According to DFT-PBE, Ni9Se6S2 in Fm-3m has a density of 6.26 g/cm³, an energy above competing phases of 4 meV/atom, a cohesive energy of 4.11 eV/atom and a states at Fermi level of 1.04 per eV per atom.
At the DFT-HSE06 level, Tl3Sb2O4F in Cm shows a theoretical band gap of 1.96 eV.
At the DFT-r2SCAN level, Pd2EuAs2 in I4/mmm shows a bulk modulus of 98 GPa.
At the DFT-PBE level, Zr2CsSe4 in P2/m (ISPIN = 1) shows a density of 4.64 g/cm³, a cohesive energy of 4.80 eV/atom and a states at Fermi level of 0.39 per eV per atom.
At the DFT-r2SCAN level, NaVWO6 in Cm shows a theoretical band gap of 3.26 eV.
According to r²SCAN+rVV10, PtZnO3 in R-3 has a theoretical band gap of 2.04 eV.
At the G0W0 with spin-orbit coupling level, MgPb2F6 in Fmm2 shows a theoretical band gap of 7.14 eV.
According to DFT-r2SCAN, V2O5 (divanadium pentoxide) in Fdd2 has a density of 2.23 g/cm³, an energy above competing phases of 40 meV/atom and a cohesive energy of 5.79 eV/atom. Measurements on V2O5 (Pmmn) find a density of 3.35 g/cm³ (298 K) and a cohesive energy of 5.56 eV per atom.
At the r²SCAN+rVV10 level, Na4Ge2Te5 in P-1 shows a bulk modulus of 20 GPa.
According to r²SCANh, MgZnBe2Se4 in I-42m has a volume of 20.7 Å³ per atom.
According to DFT-HSE06, Be11C4N2 in R-3m has a theoretical least direct gap of 2.73 eV.
According to DFT-PBE, Au2CuPtCr4 in P4/mmm has a largest atomic moment of 3.00 μB, a magnetisation of 0.00 T, a size of the spin polarisation at Fermi level of 0.0 % and a lead of parallel spins over the best other order of -588 meV per magnetic atom.
According to HSEsol, CaLuCuS3 in Cmcm has a volume of 19.5 Å³ per atom.
According to DFT-r2SCAN, AlRh5Mn2B2 in P4/mbm has a magnetic moment of 0.00 μB per atom.
At the DFT-r2SCAN level, ThCs3O3I in P63/m shows a formation energy of -2.35 eV per atom.
At the DFT-HSE06 level, FeMgNa2H6 in P-3m1 shows a theoretical least direct gap of 3.42 eV.
At the r²SCAN+U level, Ni7In2Si8O26 in P1 shows a formation energy of -2.33 eV per atom.
According to DFT (LDA), GeSiO4 in R3 (compare: mixture) has a volume in LDA of 18.75 Å³ per atom and a formation energy in LDA of -2.458 eV per atom.
At the r²SCAN+rVV10 level, Ga2SrTe4 in Cccm shows a formation energy of -0.88 eV per atom.
According to r²SCAN+rVV10, GeNbO4 in I41/a has a formation energy of -2.32 eV per atom.
At the DFT-PBE level, NiSc2B6 in Pmma shows a bulk modulus of 199 GPa.
According to DFT-HSE06, GaAlN2 in P3m1 has a theoretical band gap of 4.25 eV.
According to r²SCAN+rVV10, SnPbTl2F6 in P1 has a theoretical band gap of 3.05 eV.
According to DFT-HSE06, AlCsAsBr7 in P3m1 has a theoretical band gap of 3.32 eV.
At the r²SCAN+D3 level, α-caustic soda in Cmcm shows a magnetic moment of 0.00 μB per atom.
According to DFT-PBE, Ni3CdO6 in R3 has a density of 6.27 g/cm³, an energy above competing phases of 68 meV/atom and a cohesive energy of 4.13 eV/atom.
According to DFT-r2SCAN, CuCN (copper cyanide) in R3m has a density of 4.19 g/cm³ and a cohesive energy of 5.01 eV/atom. Measurements on CuCN (phase not stated) find a density of 2.9 g/cm³ (given as specific gravity).
According to r²SCAN+rVV10, Th3Sb4 in I-43d has a density of 9.40 g/cm³, an energy above competing phases of -95 meV/atom and a cohesive energy of 5.43 eV/atom.
According to DFT-HSE06, Mg2SrSi2O7 in Cmcm has a formation energy of -3.00 eV per atom.
According to DFT-r2SCAN, Fe2CaS4 in P4/nbm has a formation energy of -1.06 eV per atom.
According to r²SCAN+rVV10, La(OH)3·5H2O in P1 has a magnetic moment of 0.00 μB per atom.
At the DFT-HSE06 level, FeLi2H6 in Imm2 shows a theoretical least direct gap of 3.53 eV.